- TiSi2(001) (Strukturbericht C54, clean surface), S atom (bonded to C, and to Si and Ti of the surface) of intact adsorbed COS, surface coverage 0.64 nm⁻²: RPBE ΔSCF on r²SCAN+rVV10 geometries (remark: its lab check passed, but had no case like this; the thin slab distorts; the surface is metastable, as it has a lower form; partly dissociated, with a bond stretched by over 18%) core-level S 2p3/2 binding energy (from the Fermi level, calibrated to one measured line) 162.24 eV
- amorphous HfO2 with 6.7 OH groups/nm², S atom (bonded to 2 O, and to O of the surface) of intact adsorbed SO2, surface coverage 0.84 nm⁻²: HSE06 ΔSCF on r²SCAN+rVV10 geometries (remark: its lab check passed, but had no case like this; one small patch, and a learned potential made the glass) core-level S 2p3/2 binding energy (from the vacuum level of the adsorbate-free surface, calibrated to one measured line) 171.44 eV
- Mo(110) (clean surface), S atom (bonded to C, and to 2 Mo of the surface) of intact adsorbed COS, surface coverage 0.89 nm⁻²: PBEsol ΔSCF on r²SCAN+rVV10 geometries (remark: its lab check passed, but had no case like this; partly dissociated, with a bond stretched by over 18%; at best metastable, as a reacted form is lower) core-level S 2p3/2 binding energy (from the Fermi level, calibrated to one measured line) 162.08 eV
- zinc-blende ZnS(110) with 1 H2S per top Zn (⅓ dissociated into SH and H), surface S atom (bonded to H and Zn, and to Hf of the adsorbate; accepting an H bond from S, donating an H bond to S; level with the adsorbate-free surface's top heavy atom) beside reacted HfCl4 (turned into Cl4H2HfS (with H2S from the slab, on S and Zn)), surface coverage 0.82 nm⁻²: r²SCAN ΔSCF on r²SCAN+rVV10 geometries (remark: its lab check passed, but had no case like this; the surface is metastable, as it has a lower form; other products may be lower) core-level S 2p3/2 binding energy (from the vacuum level of the adsorbate-free surface, calibrated to one measured line) 167.13 eV, core-level S 2p3/2 binding-energy shift (relative to the substrate's own line) 0.76 eV, initial-state part of the S 2p3/2 shift (relative to the substrate's own line) 0.12 eV, final-state (screening) part of the S 2p3/2 shift (relative to the substrate's own line) 0.64 eV
- Cu(111) (clean surface), S atom (bonded to 4 F, and to Cu of the surface) of intact adsorbed SF4, surface coverage 1.14 nm⁻²: PBEsol ΔSCF on r²SCAN+rVV10 geometries (remark: its lab check passed, but had no case like this) core-level S 2p3/2 binding energy (from the Fermi level, calibrated to one measured line) 167.68 eV
- β-phase Ga2O3 (010) facet with a hydroxyl layer of 5.8 terminally bound and 5.8 bridge-bonded OH per nm², S atom (in CH3O3S; bonded to 3 O and C; accepting an H bond from O) of the adsorbed product of the step OH* + MeSO3H → O3SMe* + H2O, surface coverage 0.73 nm⁻²: PBEsol ΔSCF on r²SCAN+rVV10 geometries (remark: its lab check passed, but had no case like this; the product may have lower forms) core-level S 2p3/2 binding energy (from the vacuum level of the adsorbate-free surface, calibrated to one measured line) 173.04 eV
- clean (101)-oriented anatase-type TiO2 surface, S atom (bonded to H and C, and to Ti of the surface) of intact adsorbed EtSH, surface coverage 0.86 nm⁻²: HSE06 ΔSCF on r²SCAN+rVV10 geometries (remark: its lab check passed, but had no case like this) core-level S 2p3/2 binding energy (from the vacuum level of the adsorbate-free surface, calibrated to one measured line) 169.06 eV
- bare Si(111), with adatoms and rest atoms (2×2), S atom (in SH; bonded to H, and to Si of the surface) of reacted H2S (split into SH (on Si) and H (on Si)), coverage 0.65 per nm²: PBEsol ΔSCF on r²SCAN+rVV10 geometries (remark: its lab check passed, but had no case like this; the real surface's full reconstruction is left out; other products may be lower) core-level S 2p3/2 binding energy (from the vacuum level of the adsorbate-free surface, calibrated to one measured line) 167.22 eV